Calculated properties

| compound | symmetry | case | functional | remark | result |
|---|---|---|---|---|---|
| Ca₂MgPd₂ | #71 | (010) top surface, current along [100], single crystal with fully diffuse surfaces | r2SCAN + a Boltzmann size-effect model | not checked against measurements; its bulk resistivity comes from a calculation that missed its lab check | electrical resistivity at T = 295 K for a square cross-section interconnect line with 5 nm width 23.9 μΩ·cm; electrical resistivity at T = 295 K for a square cross-section interconnect line with 10 nm width 15.0 μΩ·cm; electrical resistivity at T = 295 K for a square cross-section interconnect line with 20 nm width 10.4 μΩ·cm |
| L12 Al₃Sc | #221 | averaged over orientations, single crystal with fully diffuse surfaces | r2SCAN + a Boltzmann size-effect model | not checked against measurements; its bulk resistivity comes from a calculation that missed its lab check | electrical resistivity at T = 295 K for a square cross-section interconnect line with 5 nm width 31.5 μΩ·cm; electrical resistivity at T = 295 K for a square cross-section interconnect line with 10 nm width 18.9 μΩ·cm; electrical resistivity at T = 295 K for a square cross-section interconnect line with 20 nm width 12.4 μΩ·cm; electrical resistivity at T = 295 K for a square cross-section interconnect line with 50 nm width 8.51 μΩ·cm |
| MnP-type PdSi | Pnma | (011) top surface, current in that plane and perpendicular to [100], single crystal with fully diffuse surfaces | r2SCAN + a Boltzmann size-effect model | not checked against measurements; its bulk resistivity comes from a calculation that missed its lab check | electrical resistivity at T = 295 K for a square cross-section interconnect line with 5 nm width 49.6 μΩ·cm; electrical resistivity at T = 295 K for a square cross-section interconnect line with 10 nm width 32.4 μΩ·cm; electrical resistivity at T = 295 K for a square cross-section interconnect line with 20 nm width 24.0 μΩ·cm |
| FeSi-type PdAl | - | (110) top surface, current along [001], single crystal with fully diffuse surfaces | r2SCAN + a Boltzmann size-effect model | not checked against measurements; its bulk resistivity comes from a calculation that missed its lab check; leaves out conduction by topological surface states | electrical resistivity at T = 295 K for a square cross-section interconnect line with 5 nm width 47.4 μΩ·cm; electrical resistivity at T = 295 K for a square cross-section interconnect line with 10 nm width 31.4 μΩ·cm; electrical resistivity at T = 295 K for a square cross-section interconnect line with 20 nm width 22.5 μΩ·cm |
| LiRhAl₂ | #225 | averaged over orientations, single crystal with fully diffuse surfaces | r2SCAN + a Boltzmann size-effect model | not checked against measurements; its bulk resistivity comes from a calculation that missed its lab check | electrical resistivity at T = 295 K for a square cross-section interconnect line with 5 nm width 24.9 μΩ·cm; electrical resistivity at T = 295 K for a square cross-section interconnect line with 10 nm width 16.6 μΩ·cm; electrical resistivity at T = 295 K for a square cross-section interconnect line with 20 nm width 12.4 μΩ·cm; electrical resistivity at T = 295 K for a square cross-section interconnect line with 50 nm width 10.0 μΩ·cm |
| ScRuSi | Pnma | (110) top surface, current along [001], single crystal with fully diffuse surfaces | r2SCAN + a Boltzmann size-effect model | not checked against measurements; its bulk resistivity comes from a calculation that missed its lab check | electrical resistivity at T = 295 K for a square cross-section interconnect line with 5 nm width 89.2 μΩ·cm; electrical resistivity at T = 295 K for a square cross-section interconnect line with 10 nm width 78.6 μΩ·cm; electrical resistivity at T = 295 K for a square cross-section interconnect line with 20 nm width 73.5 μΩ·cm |
| tetragonal Mo5Si3 | I4/mcm | (110) top surface, current in that plane and perpendicular to [001], single crystal with fully diffuse surfaces | r2SCAN + a Boltzmann size-effect model | not checked against measurements; its bulk resistivity comes from a calculation that missed its lab check | electrical resistivity at T = 295 K for a square cross-section interconnect line with 5 nm width 61.0 μΩ·cm; electrical resistivity at T = 295 K for a square cross-section interconnect line with 10 nm width 50.0 μΩ·cm; electrical resistivity at T = 295 K for a square cross-section interconnect line with 20 nm width 44.6 μΩ·cm |
| delta′-Al₃Li | - | (111) top surface, current along [10-1], single crystal with fully diffuse surfaces | r2SCAN + a Boltzmann size-effect model | not checked against measurements; its bulk resistivity comes from a calculation that missed its lab check | electrical resistivity at T = 295 K for a square cross-section interconnect line with 5 nm width 17.9 μΩ·cm; electrical resistivity at T = 295 K for a square cross-section interconnect line with 10 nm width 11.5 μΩ·cm; electrical resistivity at T = 295 K for a square cross-section interconnect line with 20 nm width 8.12 μΩ·cm |
| AuAl | #11 | (110) top surface, current in that plane and perpendicular to [001], single crystal with fully diffuse surfaces | r2SCAN + a Boltzmann size-effect model | not checked against measurements; its bulk resistivity comes from a calculation that missed its lab check | electrical resistivity at T = 295 K for a square cross-section interconnect line with 5 nm width 56.7 μΩ·cm; electrical resistivity at T = 295 K for a square cross-section interconnect line with 10 nm width 36.5 μΩ·cm; electrical resistivity at T = 295 K for a square cross-section interconnect line with 20 nm width 26.5 μΩ·cm |
| 9R Li | - | (10-11) top surface, current along [-12-10], single crystal with fully diffuse surfaces | r2SCAN + a Boltzmann size-effect model | not checked against measurements | electrical resistivity at T = 295 K for a square cross-section interconnect line with 5 nm width 27.2 μΩ·cm; electrical resistivity at T = 295 K for a square cross-section interconnect line with 10 nm width 18.5 μΩ·cm; electrical resistivity at T = 295 K for a square cross-section interconnect line with 20 nm width 13.9 μΩ·cm |
| Hf₂PbC MAX phase | - | averaged over orientations, single crystal with fully diffuse surfaces | r2SCAN + a Boltzmann size-effect model | not checked against measurements; its bulk resistivity comes from a calculation that missed its lab check | electrical resistivity at T = 295 K for a square cross-section interconnect line with 5 nm width 69.0 μΩ·cm; electrical resistivity at T = 295 K for a square cross-section interconnect line with 10 nm width 46.9 μΩ·cm; electrical resistivity at T = 295 K for a square cross-section interconnect line with 20 nm width 35.8 μΩ·cm; electrical resistivity at T = 295 K for a square cross-section interconnect line with 50 nm width 29.4 μΩ·cm |
| SrPt₃Al₂ | #191 | (10-10) top surface, current in that plane and perpendicular to [0001], single crystal with fully diffuse surfaces | PBEsol + a Boltzmann size-effect model | not checked against measurements; its bulk resistivity comes from a calculation that missed its lab check; the lattice has imaginary phonons at 295 K in one or more functionals | electrical resistivity at T = 295 K for a square cross-section interconnect line with 5 nm width 73.0 μΩ·cm; electrical resistivity at T = 295 K for a square cross-section interconnect line with 10 nm width 52.1 μΩ·cm; electrical resistivity at T = 295 K for a square cross-section interconnect line with 20 nm width 40.1 μΩ·cm |